{"formula": "Sc–Cu pair (neutral atoms, isolated)", "case": "lowest-energy electronic solution found, head-on encounter, energy as ECM", "xc": "scalar-relativistic ωB97M-V", "remark": "not checked against measurements", "distance of closest approach r0 at E = 1 eV [Å]": 1.847, "distance of closest approach r0 at E = 3 eV [Å]": 1.683, "distance of closest approach r0 at E = 10 eV [Å]": 1.427, "distance of closest approach r0 at E = 30 eV [Å]": 1.189, "distance of closest approach r0 at E = 100 eV [Å]": 0.932, "distance of closest approach r0 at E = 300 eV [Å]": 0.709}
{"formula": "S–Ta pair (neutral atoms, isolated)", "case": "lowest-energy electronic solution found, head-on encounter, energy as ECM", "xc": "scalar-relativistic LDA", "remark": "not checked against measurements; lacks spin-orbit coupling, which matters here", "distance of closest approach r0 at E = 1 eV [Å]": 1.597, "distance of closest approach r0 at E = 3 eV [Å]": 1.557, "distance of closest approach r0 at E = 10 eV [Å]": 1.456, "distance of closest approach r0 at E = 30 eV [Å]": 1.290, "distance of closest approach r0 at E = 100 eV [Å]": 1.039, "distance of closest approach r0 at E = 300 eV [Å]": 0.809}
{"formula": "S–Ba pair (neutral atoms, isolated)", "case": "lowest-energy electronic solution found, head-on encounter, energy as ECM", "xc": "scalar-relativistic Hartree-Fock", "remark": "not checked against measurements", "distance of closest approach r0 at E = 1 eV [Å]": 2.025, "distance of closest approach r0 at E = 3 eV [Å]": 1.927, "distance of closest approach r0 at E = 10 eV [Å]": 1.721, "distance of closest approach r0 at E = 30 eV [Å]": 1.461, "distance of closest approach r0 at E = 100 eV [Å]": 1.151, "distance of closest approach r0 at E = 300 eV [Å]": 0.853}
{"formula": "Tc–Ba pair (neutral atoms, isolated)", "case": "lowest-energy electronic solution found, head-on encounter, energy as ECM", "xc": "scalar-relativistic PBE0", "remark": "not checked against measurements", "distance of closest approach r0 at E = 1000 eV [Å]": 0.715, "distance of closest approach r0 at E = 3000 eV [Å]": 0.516}
{"formula": "an isolated pair of neutral B and I atoms", "case": "lowest electronic state found, head-on collision, by centre-of-mass energy", "xc": "scalar-relativistic Hartree-Fock", "remark": "not checked against measurements", "distance of closest approach r0 at E = 1000 eV [Å]": 0.4116, "distance of closest approach r0 at E = 3000 eV [Å]": 0.258}
{"formula": "B–Ag pair (neutral atoms, isolated)", "case": "lowest-energy electronic solution found, head-on encounter, energy as ECM", "xc": "scalar-relativistic MP2", "remark": "not checked against measurements", "distance of closest approach r0 at E = 1000 eV [Å]": 0.3879, "distance of closest approach r0 at E = 3000 eV [Å]": 0.2471}
{"formula": "V–La pair (neutral atoms, isolated)", "case": "lowest-energy electronic solution found, head-on encounter, energy as ECM", "xc": "scalar-relativistic ωB97M-V", "remark": "not checked against measurements", "distance of closest approach r0 at E = 1000 eV [Å]": 0.612, "distance of closest approach r0 at E = 3000 eV [Å]": 0.4382}
{"formula": "an isolated pair of neutral S and Br atoms", "case": "lowest electronic state found, head-on collision, by centre-of-mass energy", "xc": "scalar-relativistic ωB97M-V", "remark": "not checked against measurements", "distance of closest approach r0 at E = 1 eV [Å]": 1.689, "distance of closest approach r0 at E = 3 eV [Å]": 1.621, "distance of closest approach r0 at E = 10 eV [Å]": 1.474, "distance of closest approach r0 at E = 30 eV [Å]": 1.279, "distance of closest approach r0 at E = 100 eV [Å]": 1.014, "distance of closest approach r0 at E = 300 eV [Å]": 0.748}
{"formula": "an isolated pair of neutral Se and Mo atoms", "case": "lowest electronic state found, head-on collision, by centre-of-mass energy", "xc": "scalar-relativistic Hartree-Fock", "remark": "not checked against measurements", "distance of closest approach r0 at E = 1 eV [Å]": 2.006, "distance of closest approach r0 at E = 3 eV [Å]": 1.878, "distance of closest approach r0 at E = 10 eV [Å]": 1.665, "distance of closest approach r0 at E = 30 eV [Å]": 1.424, "distance of closest approach r0 at E = 100 eV [Å]": 1.138, "distance of closest approach r0 at E = 300 eV [Å]": 0.876}
{"formula": "Al–Fe pair (neutral atoms, isolated)", "case": "lowest-energy electronic solution found, head-on encounter, energy as ECM", "xc": "scalar-relativistic ωB97M-V", "remark": "not checked against measurements", "distance of closest approach r0 at E = 1000 eV [Å]": 0.4383, "distance of closest approach r0 at E = 3000 eV [Å]": 0.2897}
{"formula": "Mg–Kr pair (neutral atoms, isolated)", "case": "lowest-energy electronic solution found, head-on encounter, energy as ECM", "xc": "scalar-relativistic ωB97M-V", "remark": "not checked against measurements", "distance of closest approach r0 at E = 1000 eV [Å]": 0.4825, "distance of closest approach r0 at E = 3000 eV [Å]": 0.3153}
{"formula": "N–Ne pair (neutral atoms, isolated)", "case": "lowest-energy electronic solution found, head-on encounter, energy as ECM", "xc": "scalar-relativistic Hartree-Fock", "remark": "not checked against measurements", "distance of closest approach r0 at E = 1000 eV [Å]": 0.2643, "distance of closest approach r0 at E = 3000 eV [Å]": 0.1447}
{"formula": "an isolated pair of neutral Fe and Y atoms", "case": "lowest electronic state found, head-on collision, by centre-of-mass energy", "xc": "scalar-relativistic MP2", "remark": "not checked against measurements; far from CCSD(T), as second order isn't enough", "distance of closest approach r0 at E = 30 eV [Å]": 1.201}
{"formula": "an isolated pair of neutral Ba and Ir atoms", "case": "lowest electronic state found, head-on collision, by centre-of-mass energy", "xc": "scalar-relativistic Hartree-Fock", "remark": "not checked against measurements", "distance of closest approach r0 at E = 300 eV [Å]": 1.028, "distance of closest approach r0 at E = 1000 eV [Å]": 0.773, "distance of closest approach r0 at E = 3000 eV [Å]": 0.569}
{"formula": "He–Lu pair (neutral atoms, isolated)", "case": "lowest-energy electronic solution found, head-on encounter, energy as ECM", "xc": "scalar-relativistic r2SCAN", "remark": "not checked against measurements", "distance of closest approach r0 at E = 1 eV [Å]": 1.809, "distance of closest approach r0 at E = 3 eV [Å]": 1.500, "distance of closest approach r0 at E = 10 eV [Å]": 1.202, "distance of closest approach r0 at E = 30 eV [Å]": 0.931, "distance of closest approach r0 at E = 100 eV [Å]": 0.660, "distance of closest approach r0 at E = 300 eV [Å]": 0.4653}
{"formula": "Fe–Os pair (neutral atoms, isolated)", "case": "lowest-energy electronic solution found, head-on encounter, energy as ECM", "xc": "scalar-relativistic ωB97M-V", "remark": "not checked against measurements", "distance of closest approach r0 at E = 300 eV [Å]": 0.849, "distance of closest approach r0 at E = 1000 eV [Å]": 0.643, "distance of closest approach r0 at E = 3000 eV [Å]": 0.467}